When Ac2H2SeS (P-3m1) is calculated with r²SCAN, the E_f is -1.80 eV atom⁻¹.
When NbNiCuIn (F-43m) is calculated with r²SCAN, the ε′(633 nm) is 11 and the ε″(633 nm) is 21.
We ran r²SCAN on La2Pd3AuP4 (P-4m2) and found that its elastic shear modulus is 44.6 GPa, its Young's modulus is 120 GPa, its Poisson ratio (ν) is 0.34, its mass per unit volume is 8.26 g/cc, its modulus of hydrostatic compression is 125 GPa and its universal elastic anisotropy (AU) is 0.23.
We ran r²SCAN on CaRhAlSi2 (I-4m2) and found that its mean Bader atomic volume of calcium is 12.8 Å3, its mean Bader atomic volume of rhodium is 21.8 Å3, its mean Bader atomic volume of aluminum is 6.5 Å3 and its mean Bader atomic volume of silicon is 21.8 Å3.
When dihydrogen monoxide (Cmc21) is calculated with r2SCAN+rVV10, the average Bader charge of H is 0.64 e and the average Bader charge of O is -1.28 e.
When K2Ni(H2P2O7)2·2H2O (P-1) is calculated with r2SCAN+U, the number of electrons in occupied 3p states per K atom is 6.0, the VBM-referenced center of mass of the occupied K 3p partial DOS is -11.04 eV, the number of electrons in occupied 3d states per Ni atom is 8.2, the VBM-referenced center of mass of the occupied Ni 3d partial DOS is -1.63 eV, the number of electrons in occupied 1s states per H atom is 0.4 and the VBM-referenced center of mass of the occupied H 1s partial DOS is -7.17 eV.
We ran r2SCAN+rVV10 on BaSr3Ni (I4mm) and found that its spectral width of the hyperbolic regime is 0.00 eV and its mean imaginary dielectric constant ε₂ due to interband transitions at wavelengths of 800 to 2500 nm is 31.
When kieserite-type MgSeO4·H2O (C2/c) is calculated with r²SCAN, the bulk/shear modulus ratio is 1.79, the speed of longitudinal sound waves is 5.28 km s⁻¹, the vt is 2.99 km s⁻¹, the average sound velocity is 3.32 km s⁻¹, the θD is 448 K and the minimum lattice thermal conductivity is 1.3 W/m·K.
We ran r2SCAN+U on Cu7Mn11O24 (P1) and found that its E_f is -1.59 eV atom⁻¹.
We ran r²SCAN on Sc3Zr2TiN6 (C2/m) and found that its unscreened Drude plasma energy is 5.25 eV, its lowest bare plasma energy over all polarisations is 4.83 eV, its lowest bulk plasmon energy is 2.25 eV, its optical transparency window width ΔE above the plasmon is 0.20 eV, its −ε1/ε2 at 633 nm is 1.8 and its αs (opaque sample) is 38 %.
We ran r2SCAN+rVV10 shifted to the HSE06 gap on ZnN2H4Te (P21) and found that its refractive index at 589 nm normal to the ab plane is 2.08, its refractive index at 589 nm for light polarized along b is 2.30 and its refractive index along the a axis at 589 nm is 2.38.
We ran r2SCAN+rVV10 on C11H17NO3 (P1) and found that its electron DOS mass mde is 8.6 m_0, its NC (300 K) is 6.3e+20 cm^-3, its energy separation to the next conduction band is 1.12 eV, its hole effective mass is 7.1 m_0, its DOS effective mass m*_DOS (holes) is 7.9 m_0 and its valence-band effective DOS at 300 K is 5.6e+20 cm^-3.